{"compound": "SnSSe", "space_group": "Imma", "system": "(110) surface, 8.0 Å film", "method": "PBEsol", "ionization potential [eV]": 5.81}
{"compound": "MoSe2", "system": "sheet", "method": "PBE", "ionization potential [eV]": 5.32}
{"compound": "InS", "space_group": "P6₃/mmc, no. 194", "system": "two-dimensional (2D) nanosheet, 3 layers thick", "method": "PBE+D3(BJ)", "ionization potential [eV]": 5.99}
{"compound": "BiSbSe₂Te", "space_group": "R3m, no. 160", "system": "two-dimensional (2D) nanosheet, 1 monolayer", "method": "optB88-vdW", "remark": "doubtful", "ionization potential [eV]": 5.98}
{"compound": "AlPO4", "space_group": "P21", "system": "(001) surface, 9.0 Å film", "method": "PBE+D3(BJ)", "ionization potential [eV]": 7.82}
{"compound": "ilmenite-type ZnTiO3", "space_group": "R-3", "system": "(0001) surface, 9.2 Å film", "method": "r²SCAN", "ionization potential [eV]": 6.74}
{"compound": "CuPt-ordered GaP₀.₅As₀.₅", "space_group": "R3m, no. 160", "system": "(11-20) facet, film thickness 9.8 Å", "method": "PBE", "ionization potential [eV]": 5.13}
{"compound": "wurtzite AlAs", "space_group": "P63mc", "system": "(10-10) surface, 13.9 Å film", "method": "LAK", "ionization potential [eV]": 5.63, "lab value": "AlAs (F-43m): ionisation energy 6 eV"}
{"compound": "β-Ga2O3", "space_group": "C2/m", "system": "(100) surface, 6.0 Å film", "method": "vdW-DF2", "ionization potential [eV]": 7.41}
{"compound": "BN", "space_group": "Fmm2", "system": "sheet, 2 layers", "method": "rSCAN", "ionization potential [eV]": 6.05}
{"compound": "Y₂O₃", "space_group": "R-3c, no. 167", "system": "(0001) facet, film thickness 5.1 Å", "method": "LDA", "ionization potential [eV]": 3.55}
{"compound": "Li₂LuCl₅", "space_group": "I4/m, no. 87", "system": "(100) facet, film thickness 8.1 Å", "method": "HSE06@PBE", "ionization potential [eV]": 8.53}
{"compound": "baddeleyite-type TaNO", "system": "(001) facet, film thickness 10.1 Å", "method": "PBE", "ionization potential [eV]": 6.86}
{"compound": "AgBP₂S₆", "space_group": "C2, no. 5", "system": "two-dimensional (2D) nanosheet, 2 layers thick", "method": "PW91", "ionization potential [eV]": 5.64}
{"compound": "AuH₄CoO₄", "space_group": "P-1, no. 2", "system": "two-dimensional (2D) nanosheet, 1 monolayer", "method": "PBEsol", "ionization potential [eV]": 3.38}
{"compound": "Bi₄Sb₂Te₆S₃", "system": "two-dimensional (2D) nanosheet", "method": "PBEsol", "ionization potential [eV]": 5.32}